| Crystal | Space group | System | Theory | Density of states within about 0.2 eV of the Fermi level [states/eV per atom] |
|---|---|---|---|---|
| La6ZnBi2 | P-62m | (10-10) surface, 15.0 Å film | HISS | 1.116 |